{"compound": "isolated neutral Rb–Sr atom pair", "system": "lowest-energy electronic state found", "method": "scalar-relativistic r2SCAN", "energy separation of the two lowest-lying electronic configurations found at an internuclear distance of 1 Å [eV]": 0.79, "energy separation of the two lowest-lying electronic configurations found at an internuclear distance of 1.1 Å [eV]": 0.23, "energy separation of the two lowest-lying electronic configurations found at an internuclear distance of 1.2 Å [eV]": 0.19, "energy separation of the two lowest-lying electronic configurations found at an internuclear distance of 1.3 Å [eV]": 0.12, "energy separation of the two lowest-lying electronic configurations found at an internuclear distance of 1.4 Å [eV]": 0.58, "energy separation of the two lowest-lying electronic configurations found at an internuclear distance of 1.5 Å [eV]": 0.44}
{"compound": "isolated neutral Zr–Xe atom pair", "system": "lowest-energy electronic state found", "method": "scalar-relativistic r2SCAN", "energy separation of the two lowest-lying electronic configurations found at an internuclear distance of 1.3 Å [eV]": 0.15, "energy separation of the two lowest-lying electronic configurations found at an internuclear distance of 1.4 Å [eV]": 0.14, "energy separation of the two lowest-lying electronic configurations found at an internuclear distance of 1.5 Å [eV]": 0.32, "energy separation of the two lowest-lying electronic configurations found at an internuclear distance of 1.6 Å [eV]": 0.33, "energy separation of the two lowest-lying electronic configurations found at an internuclear distance of 1.8 Å [eV]": 0.08, "energy separation of the two lowest-lying electronic configurations found at an internuclear distance of 2 Å [eV]": 0.11}
{"compound": "isolated neutral Kr–Ba atom pair", "system": "lowest-energy electronic state found", "method": "scalar-relativistic r2SCAN", "energy separation of the two lowest-lying electronic configurations found at an internuclear distance of 1.8 Å [eV]": 0.47, "energy separation of the two lowest-lying electronic configurations found at an internuclear distance of 2 Å [eV]": 0.58, "energy separation of the two lowest-lying electronic configurations found at an internuclear distance of 2.2 Å [eV]": 0.57, "energy separation of the two lowest-lying electronic configurations found at an internuclear distance of 2.4 Å [eV]": 0.53, "energy separation of the two lowest-lying electronic configurations found at an internuclear distance of 2.6 Å [eV]": 0.48, "energy separation of the two lowest-lying electronic configurations found at an internuclear distance of 2.8 Å [eV]": 0.45}
{"compound": "isolated neutral As–Tl atom pair", "system": "lowest-energy electronic state found", "method": "scalar-relativistic r2SCAN", "energy separation of the two lowest-lying electronic configurations found at an internuclear distance of 2.2 Å [eV]": 0.56, "energy separation of the two lowest-lying electronic configurations found at an internuclear distance of 2.4 Å [eV]": 0.23}
{"compound": "an isolated pair of neutral Mn and Zn atoms", "system": "lowest electronic state found", "method": "scalar-relativistic r2SCAN", "energy separation of the two lowest-lying electronic configurations found at an internuclear distance of 2.4 Å [eV]": 0.14, "energy separation of the two lowest-lying electronic configurations found at an internuclear distance of 2.6 Å [eV]": 0.42, "energy separation of the two lowest-lying electronic configurations found at an internuclear distance of 2.8 Å [eV]": 0.67}
{"compound": "an isolated pair of neutral Sc and Tl atoms", "system": "lowest electronic state found", "method": "scalar-relativistic r2SCAN", "energy separation of the two lowest-lying electronic configurations found at an internuclear distance of 1.2 Å [eV]": 0.01, "energy separation of the two lowest-lying electronic configurations found at an internuclear distance of 1.3 Å [eV]": 0.18, "energy separation of the two lowest-lying electronic configurations found at an internuclear distance of 1.4 Å [eV]": 0.36, "energy separation of the two lowest-lying electronic configurations found at an internuclear distance of 1.5 Å [eV]": 0.35, "energy separation of the two lowest-lying electronic configurations found at an internuclear distance of 1.6 Å [eV]": 0.23, "energy separation of the two lowest-lying electronic configurations found at an internuclear distance of 1.8 Å [eV]": 0.01}
{"compound": "an isolated pair of neutral He and Cd atoms", "system": "lowest electronic state found", "method": "scalar-relativistic r2SCAN", "energy separation of the two lowest-lying electronic configurations found at an internuclear distance of 0.07 Å [eV]": 0.26, "energy separation of the two lowest-lying electronic configurations found at an internuclear distance of 0.1 Å [eV]": 0.37, "energy separation of the two lowest-lying electronic configurations found at an internuclear distance of 0.125 Å [eV]": 0.44, "energy separation of the two lowest-lying electronic configurations found at an internuclear distance of 0.15 Å [eV]": 0.46, "energy separation of the two lowest-lying electronic configurations found at an internuclear distance of 0.2 Å [eV]": 0.51, "energy separation of the two lowest-lying electronic configurations found at an internuclear distance of 0.25 Å [eV]": 0.41}
{"compound": "isolated neutral K–Rb atom pair", "system": "lowest-energy electronic state found", "method": "scalar-relativistic r2SCAN", "energy separation of the two lowest-lying electronic configurations found at an internuclear distance of 3.5 Å [eV]": 0.62}
{"compound": "isolated neutral As–Mo atom pair", "system": "lowest-energy electronic state found", "method": "scalar-relativistic r2SCAN", "energy separation of the two lowest-lying electronic configurations found at an internuclear distance of 0.3 Å [eV]": 0.97, "energy separation of the two lowest-lying electronic configurations found at an internuclear distance of 0.35 Å [eV]": 0.12, "energy separation of the two lowest-lying electronic configurations found at an internuclear distance of 0.4 Å [eV]": 0.16, "energy separation of the two lowest-lying electronic configurations found at an internuclear distance of 0.5 Å [eV]": 0.58, "energy separation of the two lowest-lying electronic configurations found at an internuclear distance of 1.2 Å [eV]": 0.05, "energy separation of the two lowest-lying electronic configurations found at an internuclear distance of 1.3 Å [eV]": 0.29}
{"compound": "isolated neutral Al–Mo atom pair", "system": "lowest-energy electronic state found", "method": "scalar-relativistic r2SCAN", "energy separation of the two lowest-lying electronic configurations found at an internuclear distance of 2 Å [eV]": 0.29, "energy separation of the two lowest-lying electronic configurations found at an internuclear distance of 2.2 Å [eV]": 0.43, "energy separation of the two lowest-lying electronic configurations found at an internuclear distance of 2.4 Å [eV]": 0.13}
{"compound": "an isolated pair of neutral Ru and Re atoms", "system": "lowest electronic state found", "method": "scalar-relativistic r2SCAN", "energy separation of the two lowest-lying electronic configurations found at an internuclear distance of 0.8 Å [eV]": 0.07, "energy separation of the two lowest-lying electronic configurations found at an internuclear distance of 0.9 Å [eV]": 0.01, "energy separation of the two lowest-lying electronic configurations found at an internuclear distance of 1 Å [eV]": 0.28, "energy separation of the two lowest-lying electronic configurations found at an internuclear distance of 1.1 Å [eV]": 0.01, "energy separation of the two lowest-lying electronic configurations found at an internuclear distance of 1.2 Å [eV]": 0.41, "energy separation of the two lowest-lying electronic configurations found at an internuclear distance of 1.3 Å [eV]": 0.70}
{"compound": "an isolated pair of neutral Pd atoms", "system": "lowest electronic state found", "method": "scalar-relativistic r2SCAN", "energy separation of the two lowest-lying electronic configurations found at an internuclear distance of 1 Å [eV]": 0.45, "energy separation of the two lowest-lying electronic configurations found at an internuclear distance of 1.1 Å [eV]": 0.68, "energy separation of the two lowest-lying electronic configurations found at an internuclear distance of 1.2 Å [eV]": 0.66, "energy separation of the two lowest-lying electronic configurations found at an internuclear distance of 1.3 Å [eV]": 0.51, "energy separation of the two lowest-lying electronic configurations found at an internuclear distance of 1.4 Å [eV]": 0.02, "energy separation of the two lowest-lying electronic configurations found at an internuclear distance of 1.5 Å [eV]": 0.24}
{"compound": "an isolated pair of neutral Si and P atoms", "system": "lowest electronic state found", "method": "scalar-relativistic r2SCAN", "energy separation of the two lowest-lying electronic configurations found at an internuclear distance of 0.45 Å [eV]": 0.94, "energy separation of the two lowest-lying electronic configurations found at an internuclear distance of 1.8 Å [eV]": 0.64}
{"compound": "isolated neutral F–Re atom pair", "system": "lowest-energy electronic state found", "method": "scalar-relativistic r2SCAN", "energy separation of the two lowest-lying electronic configurations found at an internuclear distance of 1.4 Å [eV]": 0.04, "energy separation of the two lowest-lying electronic configurations found at an internuclear distance of 1.5 Å [eV]": 0.53, "energy separation of the two lowest-lying electronic configurations found at an internuclear distance of 1.6 Å [eV]": 0.68}
{"compound": "isolated neutral Ca–W atom pair", "system": "lowest-energy electronic state found", "method": "scalar-relativistic r2SCAN", "energy separation of the two lowest-lying electronic configurations found at an internuclear distance of 0.9 Å [eV]": 0.20, "energy separation of the two lowest-lying electronic configurations found at an internuclear distance of 1.1 Å [eV]": 0.93, "energy separation of the two lowest-lying electronic configurations found at an internuclear distance of 1.2 Å [eV]": 0.10, "energy separation of the two lowest-lying electronic configurations found at an internuclear distance of 1.3 Å [eV]": 0.07, "energy separation of the two lowest-lying electronic configurations found at an internuclear distance of 1.4 Å [eV]": 0.40, "energy separation of the two lowest-lying electronic configurations found at an internuclear distance of 1.5 Å [eV]": 0.68}
{"compound": "isolated neutral Pd–Hg atom pair", "system": "lowest-energy electronic state found", "method": "scalar-relativistic r2SCAN", "energy separation of the two lowest-lying electronic configurations found at an internuclear distance of 0.4 Å [eV]": 0.24, "energy separation of the two lowest-lying electronic configurations found at an internuclear distance of 0.45 Å [eV]": 0.17, "energy separation of the two lowest-lying electronic configurations found at an internuclear distance of 0.5 Å [eV]": 0.33, "energy separation of the two lowest-lying electronic configurations found at an internuclear distance of 1 Å [eV]": 0.13, "energy separation of the two lowest-lying electronic configurations found at an internuclear distance of 1.1 Å [eV]": 0.54, "energy separation of the two lowest-lying electronic configurations found at an internuclear distance of 1.2 Å [eV]": 0.01}
{"compound": "isolated neutral Sc–Pt atom pair", "system": "lowest-energy electronic state found", "method": "scalar-relativistic r2SCAN", "energy separation of the two lowest-lying electronic configurations found at an internuclear distance of 0.3 Å [eV]": 0.71, "energy separation of the two lowest-lying electronic configurations found at an internuclear distance of 0.35 Å [eV]": 0.02, "energy separation of the two lowest-lying electronic configurations found at an internuclear distance of 0.5 Å [eV]": 0.21, "energy separation of the two lowest-lying electronic configurations found at an internuclear distance of 0.6 Å [eV]": 0.13, "energy separation of the two lowest-lying electronic configurations found at an internuclear distance of 1 Å [eV]": 1, "energy separation of the two lowest-lying electronic configurations found at an internuclear distance of 1.1 Å [eV]": 0.81}
{"compound": "isolated neutral V–Hf atom pair", "system": "lowest-energy electronic state found", "method": "scalar-relativistic r2SCAN", "energy separation of the two lowest-lying electronic configurations found at an internuclear distance of 0.8 Å [eV]": 0.33, "energy separation of the two lowest-lying electronic configurations found at an internuclear distance of 1.1 Å [eV]": 0.19, "energy separation of the two lowest-lying electronic configurations found at an internuclear distance of 1.2 Å [eV]": 0.59, "energy separation of the two lowest-lying electronic configurations found at an internuclear distance of 1.4 Å [eV]": 0.43, "energy separation of the two lowest-lying electronic configurations found at an internuclear distance of 1.5 Å [eV]": 0.19, "energy separation of the two lowest-lying electronic configurations found at an internuclear distance of 1.6 Å [eV]": 0.50}
{"compound": "isolated neutral B–Ar atom pair", "system": "lowest-energy electronic state found", "method": "scalar-relativistic r2SCAN", "energy separation of the two lowest-lying electronic configurations found at an internuclear distance of 0.7 Å [eV]": 0.48, "energy separation of the two lowest-lying electronic configurations found at an internuclear distance of 0.8 Å [eV]": 0.87, "energy separation of the two lowest-lying electronic configurations found at an internuclear distance of 1 Å [eV]": 0.98, "energy separation of the two lowest-lying electronic configurations found at an internuclear distance of 1.1 Å [eV]": 0.75, "energy separation of the two lowest-lying electronic configurations found at an internuclear distance of 1.2 Å [eV]": 0.57, "energy separation of the two lowest-lying electronic configurations found at an internuclear distance of 1.3 Å [eV]": 0.48}
{"compound": "an isolated pair of neutral C and K atoms", "system": "lowest electronic state found", "method": "scalar-relativistic r2SCAN", "energy separation of the two lowest-lying electronic configurations found at an internuclear distance of 0.1 Å [eV]": 0.92, "energy separation of the two lowest-lying electronic configurations found at an internuclear distance of 1.6 Å [eV]": 0.60, "energy separation of the two lowest-lying electronic configurations found at an internuclear distance of 1.8 Å [eV]": 0.48}
{"compound": "isolated neutral Cr–Pd atom pair", "system": "lowest-energy electronic state found", "method": "scalar-relativistic r2SCAN", "energy separation of the two lowest-lying electronic configurations found at an internuclear distance of 0.25 Å [eV]": 0.47, "energy separation of the two lowest-lying electronic configurations found at an internuclear distance of 0.35 Å [eV]": 0.60, "energy separation of the two lowest-lying electronic configurations found at an internuclear distance of 0.4 Å [eV]": 0.45, "energy separation of the two lowest-lying electronic configurations found at an internuclear distance of 0.45 Å [eV]": 0.06, "energy separation of the two lowest-lying electronic configurations found at an internuclear distance of 0.5 Å [eV]": 0.03, "energy separation of the two lowest-lying electronic configurations found at an internuclear distance of 0.6 Å [eV]": 0.01}
{"compound": "isolated neutral Mn–Co atom pair", "system": "lowest-energy electronic state found", "method": "scalar-relativistic r2SCAN", "energy separation of the two lowest-lying electronic configurations found at an internuclear distance of 0.7 Å [eV]": 0.70, "energy separation of the two lowest-lying electronic configurations found at an internuclear distance of 0.8 Å [eV]": 0.36, "energy separation of the two lowest-lying electronic configurations found at an internuclear distance of 0.9 Å [eV]": 0.05, "energy separation of the two lowest-lying electronic configurations found at an internuclear distance of 1 Å [eV]": 0.02, "energy separation of the two lowest-lying electronic configurations found at an internuclear distance of 1.1 Å [eV]": 0.24, "energy separation of the two lowest-lying electronic configurations found at an internuclear distance of 1.2 Å [eV]": 0.07}
{"compound": "isolated neutral Tc–Cd atom pair", "system": "lowest-energy electronic state found", "method": "scalar-relativistic r2SCAN", "energy separation of the two lowest-lying electronic configurations found at an internuclear distance of 1.5 Å [eV]": 0.05, "energy separation of the two lowest-lying electronic configurations found at an internuclear distance of 1.6 Å [eV]": 0.12, "energy separation of the two lowest-lying electronic configurations found at an internuclear distance of 1.8 Å [eV]": 0.58, "energy separation of the two lowest-lying electronic configurations found at an internuclear distance of 2 Å [eV]": 0.17, "energy separation of the two lowest-lying electronic configurations found at an internuclear distance of 2.2 Å [eV]": 0.24, "energy separation of the two lowest-lying electronic configurations found at an internuclear distance of 2.4 Å [eV]": 0.35}
{"compound": "isolated neutral Li–Ni atom pair", "system": "lowest-energy electronic state found", "method": "scalar-relativistic r2SCAN", "energy separation of the two lowest-lying electronic configurations found at an internuclear distance of 0.3 Å [eV]": 0.86, "energy separation of the two lowest-lying electronic configurations found at an internuclear distance of 0.35 Å [eV]": 0.97, "energy separation of the two lowest-lying electronic configurations found at an internuclear distance of 1.2 Å [eV]": 0.96, "energy separation of the two lowest-lying electronic configurations found at an internuclear distance of 1.3 Å [eV]": 0.30, "energy separation of the two lowest-lying electronic configurations found at an internuclear distance of 1.4 Å [eV]": 0.21, "energy separation of the two lowest-lying electronic configurations found at an internuclear distance of 1.5 Å [eV]": 0.49}
{"compound": "isolated neutral He–Os atom pair", "system": "lowest-energy electronic state found", "method": "scalar-relativistic r2SCAN", "energy separation of the two lowest-lying electronic configurations found at an internuclear distance of 1.4 Å [eV]": 0.57, "energy separation of the two lowest-lying electronic configurations found at an internuclear distance of 1.5 Å [eV]": 0.46, "energy separation of the two lowest-lying electronic configurations found at an internuclear distance of 1.6 Å [eV]": 0.14, "energy separation of the two lowest-lying electronic configurations found at an internuclear distance of 1.8 Å [eV]": 0.03, "energy separation of the two lowest-lying electronic configurations found at an internuclear distance of 2 Å [eV]": 0.12, "energy separation of the two lowest-lying electronic configurations found at an internuclear distance of 2.2 Å [eV]": 0.16}
{"compound": "an isolated pair of neutral Na and Zn atoms", "system": "lowest electronic state found", "method": "scalar-relativistic r2SCAN", "energy separation of the two lowest-lying electronic configurations found at an internuclear distance of 1.1 Å [eV]": 0.37, "energy separation of the two lowest-lying electronic configurations found at an internuclear distance of 1.2 Å [eV]": 0.28, "energy separation of the two lowest-lying electronic configurations found at an internuclear distance of 1.3 Å [eV]": 0.20, "energy separation of the two lowest-lying electronic configurations found at an internuclear distance of 1.4 Å [eV]": 0.13, "energy separation of the two lowest-lying electronic configurations found at an internuclear distance of 1.5 Å [eV]": 0.06, "energy separation of the two lowest-lying electronic configurations found at an internuclear distance of 1.6 Å [eV]": 0.02}
{"compound": "isolated neutral Ni–Cu atom pair", "system": "lowest-energy electronic state found", "method": "scalar-relativistic r2SCAN", "energy separation of the two lowest-lying electronic configurations found at an internuclear distance of 0.3 Å [eV]": 0.58, "energy separation of the two lowest-lying electronic configurations found at an internuclear distance of 0.7 Å [eV]": 0.97, "energy separation of the two lowest-lying electronic configurations found at an internuclear distance of 0.9 Å [eV]": 0.01, "energy separation of the two lowest-lying electronic configurations found at an internuclear distance of 1 Å [eV]": 0.01, "energy separation of the two lowest-lying electronic configurations found at an internuclear distance of 1.1 Å [eV]": 0.35, "energy separation of the two lowest-lying electronic configurations found at an internuclear distance of 1.2 Å [eV]": 0.97}
{"compound": "isolated neutral Ag–Te atom pair", "system": "lowest-energy electronic state found", "method": "scalar-relativistic r2SCAN", "energy separation of the two lowest-lying electronic configurations found at an internuclear distance of 1.2 Å [eV]": 0.87, "energy separation of the two lowest-lying electronic configurations found at an internuclear distance of 1.3 Å [eV]": 0.05, "energy separation of the two lowest-lying electronic configurations found at an internuclear distance of 1.4 Å [eV]": 0.50, "energy separation of the two lowest-lying electronic configurations found at an internuclear distance of 1.5 Å [eV]": 0.84}
{"compound": "isolated neutral Al–Kr atom pair", "system": "lowest-energy electronic state found", "method": "scalar-relativistic r2SCAN", "energy separation of the two lowest-lying electronic configurations found at an internuclear distance of 3 Å [eV]": 0.60, "energy separation of the two lowest-lying electronic configurations found at an internuclear distance of 3.25 Å [eV]": 0.37}
{"compound": "an isolated pair of neutral V and Ge atoms", "system": "lowest electronic state found", "method": "scalar-relativistic r2SCAN", "energy separation of the two lowest-lying electronic configurations found at an internuclear distance of 1.4 Å [eV]": 0.06, "energy separation of the two lowest-lying electronic configurations found at an internuclear distance of 1.5 Å [eV]": 0.49, "energy separation of the two lowest-lying electronic configurations found at an internuclear distance of 1.6 Å [eV]": 0.52, "energy separation of the two lowest-lying electronic configurations found at an internuclear distance of 1.8 Å [eV]": 0.69, "energy separation of the two lowest-lying electronic configurations found at an internuclear distance of 2 Å [eV]": 0.30, "energy separation of the two lowest-lying electronic configurations found at an internuclear distance of 2.2 Å [eV]": 0.02}
{"compound": "isolated neutral Te–Lu atom pair", "system": "lowest-energy electronic state found", "method": "scalar-relativistic r2SCAN", "energy separation of the two lowest-lying electronic configurations found at an internuclear distance of 1.3 Å [eV]": 0.07, "energy separation of the two lowest-lying electronic configurations found at an internuclear distance of 1.4 Å [eV]": 0.58, "energy separation of the two lowest-lying electronic configurations found at an internuclear distance of 1.5 Å [eV]": 0.73, "energy separation of the two lowest-lying electronic configurations found at an internuclear distance of 1.6 Å [eV]": 0.04, "energy separation of the two lowest-lying electronic configurations found at an internuclear distance of 1.8 Å [eV]": 0.96}
{"compound": "isolated neutral Cu–Hg atom pair", "system": "lowest-energy electronic state found", "method": "scalar-relativistic r2SCAN", "energy separation of the two lowest-lying electronic configurations found at an internuclear distance of 1.2 Å [eV]": 0.33, "energy separation of the two lowest-lying electronic configurations found at an internuclear distance of 1.3 Å [eV]": 0.28, "energy separation of the two lowest-lying electronic configurations found at an internuclear distance of 1.4 Å [eV]": 0.71}